Simulation summary

With transition-state theory on ωB97M-V//r²SCAN+rVV10, we obtain for tricarbonyl(trimethylenemethane)ruthenium adsorbed on a full inhibitor layer of butyltrihydroxysilane (bound by Si(nBu)(OH)3 + H* → SiC4H11O2* + H2O; 2.8 per nm²), less one molecule per cell, on amorphous SiO2 surface bearing 4.1 OH groups per nm² (lateral cell area: 1.45 nm²) (remark: not checked against measurements; one patch of a glass that a learned potential made; the slab has a lower form; with estimated vibrations) an Arrhenius E_des for intact molecular desorption at 250 °C of 0.60 eV, a 150 °C rate constant for desorption as the intact molecule, as log10(k/s⁻¹) of 10.4, a 250 °C rate constant for desorption as the intact molecule, as log10(k/s⁻¹) of 11.8 and a 350 °C rate constant for desorption as the intact molecule, as log10(k/s⁻¹) of 12.7.
Calculations on (cyclopentadienyl)tris(dimethylamido)zirconium adsorbed on amorphous Si3N4 with 4.3 NH2 and 4.3 NH per nm² (1.16 nm² cell) with transition-state theory on r²SCAN+rVV10 (remark: not checked against measurements; one patch of a glass that a learned potential made; the slab has a lower form) yield an Arrhenius E_des for intact molecular desorption at 250 °C of 0.98 eV, a log10 of the prefactor of molecular desorption in s⁻¹ at 250 °C of 19.1, a 150 °C rate constant for desorption as the intact molecule, as log10(k/s⁻¹) of 7.3, a 250 °C rate constant for desorption as the intact molecule, as log10(k/s⁻¹) of 9.6, a 350 °C rate constant for desorption as the intact molecule, as log10(k/s⁻¹) of 11.1 and a 450 °C rate constant for desorption as the intact molecule, as log10(k/s⁻¹) of 12.2.